Computed values

In experiments on NaTaO3 (Pnma), the density is 7.127 g/cm³ (single crystal). DFT-PBEsol gives NaTaO3 [R-3] a crystal density of 6.482 g/cm^3, a mean NN distance of 2.011 Å, a cell length a of 5.337 Å, a cell length c of 15.70 Å and a mean Na-site bond distance (CN = 6) of 2.419 Å.

DFT-PBE predicts that ordered NbAs0.25P0.75 [Cc] (ordered Cc structure with 38% unlike-atom pairs) has a crystal density of 6.834 g/cm^3, a mean NN distance of 2.540 Å, a cell length a of 9.552 Å, a lattice parameter b of 9.552 Å, a cell length c of 6.221 Å and a lattice angle β of the conventional cell of 112.5 degrees.

When Ta (Im-3m) is measured, the density is 16600 kg/m³ (at STP). DFT-PBE predicts that hcp Ta [P63/mmc] has a crystal density of 16.04 g/cm^3, a mean NN distance of 2.901 Å, a cell length a of 2.901 Å, a cell length c of 5.141 Å and a shortest Ta nearest-neighbor distance of 2.901 Å.

rev-vdW-DF2 predicts that PbGe2ZrTe5 [P3m1] has a crystal density of 6.579 g/cm^3, a mean NN distance of 2.891 Å, a cell length a of 4.126 Å, a cell length c of 18.52 Å and a mean Zr-site bond distance (CN = 6) of 2.947 Å.

DFT-PBE gives ordered LaTa0.5Nb0.5N2 [P-6m2] a crystal density of 9.367 g/cm^3, a mean NN distance of 2.320 Å, a cell length a of 3.248 Å, a cell length c of 11.79 Å and a mean La-site bond distance (CN = 6) of 2.533 Å.

DFT (LDA) predicts that Cs2SnF6 [P-3m1] has a crystal density of 5.292 g/cm^3, a mean NN distance of 2.196 Å, a cell length a of 6.144 Å, a cell length c of 4.784 Å and a mean Sn-site bond distance (CN = 6) of 1.977 Å.

DFT-PBE predicts that LiNbO2 [P-3m1] has a crystal density of 4.965 g/cm^3, a mean NN distance of 2.052 Å, a cell length a of 2.947 Å and a cell length c of 23.44 Å.

DFT-PBEsol predicts that ordered Hg0.125Cd0.875S0.75Te0.25 [P3m1] has a crystal density of 5.495 g/cm^3, a mean NN distance of 2.561 Å, a cell length a of 4.241 Å, a cell length c of 27.84 Å and a mean Cd-site bond distance (CN = 4) of 2.612 Å.

DFT-PBEsol gives B5AlSb6 [Cm] a crystal density of 5.724 g/cm^3, a mean NN distance of 2.295 Å, a cell length a of 12.64 Å, a lattice parameter b of 3.789 Å, a cell length c of 10.87 Å and a lattice angle β of the conventional cell of 115.3 degrees.

DFT-PBEsol predicts that NdBC [I4mm] has a crystal density of 6.004 g/cm^3, a mean NN distance of 1.761 Å, a cell length a of 3.778 Å, a cell length c of 6.475 Å and a mean Nd-site bond distance (CN = 10) of 2.717 Å.

DFT-PBE predicts that HfSiCSn [Pmm2] has a crystal density of 7.548 g/cm^3, a mean NN distance of 2.183 Å, a cell length a of 3.061 Å, a lattice parameter b of 3.253 Å, a cell length c of 7.453 Å and a mean Hf-site bond distance (CN = 2) of 2.813 Å.

DFT-PBE gives MgTl2As2 [R-3m] a crystal density of 6.959 g/cm^3, a mean NN distance of 2.853 Å, a cell length a of 4.256 Å, a cell length c of 26.60 Å and a mean Tl-site bond distance (CN = 4) of 2.910 Å.